Computed values

According to r²SCAN, Gd3Rh2B2N3 in I4/mmm (remark: the magnetic order is undecided) has a largest site-resolved magnetic moment of 6.91 μB, a J_s of 0.00 T, an absolute DOS spin polarization at E_F of 0.0 % and a FM stabilisation energy against the most favourable competing order of -1 meV per magnetic atom.
At the r²SCAN level, L21 Au2MnIn (remark: the magnetic order is undecided) shows a largest site-resolved magnetic moment of 4.26 μB, a J_s of 0.70 T, an absolute DOS spin polarization at E_F of 31 % and a FM stabilisation energy against the most favourable competing order of 3 meV per magnetic atom.
At the r²SCAN level, Cu2InCrS4 in Pm, No. 6 shows a largest site-resolved magnetic moment of 2.86 μB, a J_s of 0.00 T and a FM stabilisation energy against the most favourable competing order of -12 meV per magnetic atom.
At the r²SCAN level, Ca5Ru2Ge in I4/mcm, No. 140 shows a largest site-resolved magnetic moment of 0.86 μB, a J_s of 0.15 T, an absolute DOS spin polarization at E_F of 56 % and a FM stabilisation energy against the most favourable competing order of 8 meV per magnetic atom.